[r²SCAN] Pd9AuBi2 in #123, 197Au Mössbauer spectrum: quadrupole splitting ΔE_Q of Au = 0.01 mm/s
[r2SCAN+rVV10 with HSE06 band edges] AgIn2AsS2 in I-4m2, Gd on Ag's site, in the growth that favours it most (remark: further charges may be stable): formation energy ΔE_f with the Fermi level at the center of the bandgap = 0.90 eV
[r2SCAN with HSE06 band edges] foordite tin niobate, Nb-on-Sn antisite (Nb_Sn) (remark: further charges may be stable): (3+/2+) charge transition level above the VBM = 1.35 eV, (3+/2+) charge transition level below the CBM = 1.16 eV, (2+/+) charge transition level above the VBM = 1.77 eV, (2+/+) charge transition level below the CBM = 0.74 eV
[r²SCAN] MnPtZn4 in #11: EFG tensor eigenvalue V_zz for Pt = -9.98 ×10²¹ V/m², asymmetry parameter η of the Pt EFG tensor = 0.26
[r2SCAN+rVV10] Rb5AuO2Se in #123, 197Au Mössbauer spectrum: quadrupole splitting ΔE_Q of Au = -6.29 mm/s, EFG tensor eigenvalue V_zz for Au = -59.3 ×10²¹ V/m², asymmetry parameter η of the Au EFG tensor = 0.00
[r2SCAN+rVV10 shifted to the HSE06 gap] C28H26N4O6 in #2: V_d = 13
[r²SCAN] VCoRh2 in P4/mmm: θ_CW = -138 K, spin stiffness D = 1150 meV Å², magnetic exchange stiffness (A_ex) = 14 pJ/m
[r²SCAN] AgAuO2 in #14, 197Au Mössbauer spectrum: quadrupole splitting ΔE_Q of Au = 1.54 mm/s, EFG tensor eigenvalue V_zz for Au = 14.4 ×10²¹ V/m², asymmetry parameter η of the Au EFG tensor = 0.20
[r2SCAN+rVV10 with HSE06 band edges] P-3m1 BaMg2Bi2(0001) on Pnnm RuP2(101) (remark: this method missed its lab check): valence-band edge of BaMg2Bi2 above that of RuP2 = 0.53 eV
[HSE06+SOC] LiBa2Si3 in #70: undoped Seebeck coefficient at 600 K = -106 uV/K, undoped Seebeck coefficient at 900 K = -55 uV/K
[r2SCAN+SOC] Fe2VGe in Fm-3m: Fe orbital magnetic moment (spin quantization axis along c) = 0.035 μB, orbital moment per Fe atom (M ∥ a) = 0.034 μB
[r2SCAN+rVV10] Ba3Ir in #65: density of states at the Fermi level = 0.63 per eV per atom
[r2SCAN+SOC] Ni3Pt2Au in #123: magnetic anisotropy constant K = 2.92 MJ/m³, E_MAE = 0.49 meV per magnetic atom, anisotropy field = 15 T, magnetic hardness parameter = 3.95, theoretical maximum energy product = 47 kJ/m³
[G0W0@PBE] PrLuSe3 in #63, geometry from r2SCAN plus rVV10 nonlocal correlation (remark: 4f levels left out): computed minimum direct band gap = 1.79 eV
[HSE06] BeGeP2 in I-42d, Pm on Ge's site (remark: 4f levels left out): (+/0) charge transition level above the VBM = 0.03 eV, donor ionization energy (+/0) = 1.59 eV, acceptor ionization energy (0/−) = 0.27 eV, (0/−) charge transition level below the CBM = 1.35 eV
[r²SCAN] Sr2NdCu2NbO8 in #140: spin-wave bandwidth = 433 meV, maximum magnon velocity = 140 km s⁻¹
[r²SCAN] RhAu5Zn6 in Immm: asymmetry parameter η of the Rh EFG tensor = 0.44
[r²SCAN] AgAu2Bi in P4/mmm, 197Au Mössbauer spectrum: quadrupole splitting ΔE_Q of Au = -0.52 mm/s, EFG tensor eigenvalue V_zz for Au = -4.66 ×10²¹ V/m², asymmetry parameter η of the Au EFG tensor = 0.54
[r²SCAN] Ge(TeO3)2 in P21/c: e⁻ polaron eff. mass = 4.6 m0, Fröhlich electron-phonon coupling parameter for holes = 4.15, E_b (hole polaron) = 269 meV
[r2SCAN+rVV10] Fm-3m GeTe(100) on R-3c InF3(11-20): minimum atom–atom distance between film and substrate = 2.03 angstrom
[r2SCAN+SOC] Li2CrCl4 in #15: Cr orbital magnetic moment (spin quantization axis along [1 0 0.03]) = -0.008 μB
[r²SCAN] ScRhIrSn in I-4m2, 193Ir Mössbauer spectrum: quadrupole splitting ΔE_Q of Ir = 1.22 mm/s, EFG tensor eigenvalue V_zz for Ir = 7.93 ×10²¹ V/m², asymmetry parameter η of the Ir EFG tensor = 0.00
[r²SCAN] Y4C2Bi in Cmcm: energy above the convex hull = 4 meV/atom, E_coh per atom = 5.49 eV/atom, total density of states (TDOS) at E_F = 0.18 per eV per atom, bare Sommerfeld coefficient = 3.01 mJ/(mol K²), D_calc = 6.32 g/cc, formation energy E_f calculated with spin–orbit coupling (SOC) = -0.624 eV/atom
[r²SCAN] La3NiIr2Sn3 in #189: EFG tensor eigenvalue V_zz for Ir = 40.7 ×10²¹ V/m², asymmetry parameter η of the Ir EFG tensor = 0.00, magnitude of e²qQ/h at the Ir site = 803 MHz, position of the highest-frequency peak in the iridium NQR spectrum = 401 MHz